Simulation summary

HfSSe in P1, P substituting for Se (site 1 of 5), 1 in 10 | r²SCAN+D3(BJ) | unit-cell edge length a: 3.684 Å | lattice parameter b: 6.968 Å | lattice parameter c: 14.20 Å | mean distance between the dopant and its 3 nearest neighbours: 2.547 Å | volume change per atom: -1.883 %
C14 HfFe2 in P63/mmc, Sc substituting for Hf, 1 in 12 | DFT (PBEsol) | unit-cell edge length a: 4.861 Å | lattice parameter c: 7.921 Å | mean distance between the dopant and its 16 nearest neighbours: 2.878 Å | volume change per atom: -0.028 %
infinite-layer SrCuO2 in P4/mmm, Ni substituting for Cu, 1 in 8 | r2SCAN meta-GGA | unit-cell edge length a: 3.894 Å | lattice parameter c: 3.456 Å | mean distance between the dopant and its 4 nearest neighbours: 1.916 Å | volume change per atom: -0.348 %
trigonal PtZrSe₂Te₂ in No. 156 | r²SCAN+rVV10 | unit-cell edge length a: 3.899 Å | lattice parameter c: 23.55 Å
trigonal Al₈YCa₃ in No. 156, sodium atom occupying a calcium lattice site (next to 12 Al and 4 Ca), 1 in 9 | r2SCAN meta-GGA | unit-cell edge length a: 5.637 Å | lattice parameter c: 9.080 Å | mean distance between the dopant and its 16 nearest neighbours: 3.330 Å | volume change per atom: -0.269 %
orthorhombic perovskite NbKO₃, nitrogen atom occupying an oxygen lattice site (5-fold site), 1 in 24 | r2SCAN meta-GGA | unit-cell edge length a: 3.988 Å | lattice parameter b: 5.725 Å | lattice parameter c: 5.736 Å | mean distance between the dopant and its 2 nearest neighbours: 2.044 Å | volume change per atom: 0.622 %
monoclinic Al₂Ag₂Se₃Te in No. 5, sulfur atom occupying a tellurium lattice site, 1 in 4 | HSE06 hybrid DFT | unit-cell edge length a: 12.59 Å | lattice parameter b: 6.039 Å | lattice parameter c: 6.100 Å | mean distance between the dopant and its 4 nearest neighbours: 2.454 Å | volume change per atom: -2.415 %
tetragonal Ni₅Co in No. 123 | DFT (PBEsol) | unit-cell edge length a: 2.444 Å | lattice parameter c: 10.43 Å | mass per unit volume: 9.391 g/cm3 | mean nearest-neighbor separation: 2.444 Å | minimum interatomic distance: 2.444 Å
monoclinic Zn₄CdSe₂Te₃ in No. 8 | r2SCAN meta-GGA | unit-cell edge length a: 22.08 Å | lattice parameter b: 4.263 Å | lattice parameter c: 6.035 Å | ∠(a, c) of the conventional cell: 105.6 deg
Ga4BAs4Sb in R3m | r2SCAN meta-GGA | unit-cell edge length a: 3.964 Å | lattice parameter c: 48.79 Å | mass per unit volume: 5.336 g/cm3 | mean nearest-neighbor separation: 2.365 Å | minimum interatomic distance: 2.068 Å
Mg3Zn3S2Te4 in P1 | HSE06 hybrid DFT | unit-cell edge length a: 4.274 Å | lattice parameter b: 8.607 Å | lattice parameter c: 9.520 Å
MgTi3N in R-3m, Zr substituting for Ti, 1 in 21 | r2SCAN meta-GGA | unit-cell edge length a: 5.949 Å | lattice parameter c: 7.266 Å | mean distance between the dopant and its 2 nearest neighbours: 2.241 Å | volume change per atom: 1.273 %
rhombohedral NbLiO₂ in No. 160, molybdenum atom occupying a niobium lattice site, 1 in 13 | r2SCAN meta-GGA | unit-cell edge length a: 2.888 Å | lattice parameter c: 15.93 Å | mean distance between the dopant and its 6 nearest neighbours: 2.131 Å | volume change per atom: -0.368 %
hexagonal PdSrP in No. 194 | r2SCAN meta-GGA | unit-cell edge length a: 4.131 Å | lattice parameter c: 8.951 Å
SnPbS2 in Pmmm | r2SCAN meta-GGA | unit-cell edge length a: 4.167 Å | lattice parameter b: 5.896 Å | lattice parameter c: 12.52 Å
cubic AlFe in No. 221 | DFT (PBEsol) | unit-cell edge length a: 2.856 Å [experimental value: a = 2.908 Å (CsCl type, powder diffraction)]